| compound | symmetry | theory | modulus of elasticity in shear [GPa] | elastic modulus [GPa] |
|---|---|---|---|---|
| Zr2RhB6 | Pbam, #55 | r2SCAN meta-GGA | 183 | 442 |
| Ni2GeTe | P3m1, #156 | r2SCAN meta-GGA | 22 | 57 |
| BiTaO3 | Fd-3m, #227 | r2SCAN meta-GGA | 45 | 123 |
| Hf13Ta2WC9N7 | P4/mmm | r2SCAN meta-GGA | 186 | 455 |
| Zr5Sn4 | P63/mcm, #193 | r2SCAN meta-GGA | 69 | 171 |
| CaIrO3 | C2/m, #12 | r2SCAN meta-GGA | 59 | 153 |
| TaVO5 | Pnma, #62 | r²SCAN+U+rVV10 | 45 | 120 |
| Ca3MgSnTe5 | P3m1, #156 | r²SCAN+rVV10 | 25 | 64 |
| ZnNi2O3(O2) | C2/m, #12 | r2SCAN meta-GGA | 31 | 84 |
| BaAu2GeS4 | I222, #23 | r2SCAN meta-GGA | 11 | 30 |
| Hf4Zr2TiN8 | I4/mmm, #139 | r2SCAN meta-GGA | 178 | 434 |
| Al9O | P3m1, #156 | r²SCAN+rVV10 | 49 | 126 |